DFT results

According to PBE0-D3(BJ), the gas-phase reaction Cr(CO)5(py) → Cr(CO)5 + pyridine (py: pyridine) has a Cr-N bond length to the leaving ligand in the reactant of 2.153 Å, a Wiberg-Mayer bond order to the leaving group (total) of 0.29, a k_rel (relaxed force constant) of the bond undergoing dissociation of 116 N/m, a Bader charge of the leaving ligand in the reactant of 0.08 e and a D_e to unrelaxed fragments of 148 kJ/mol.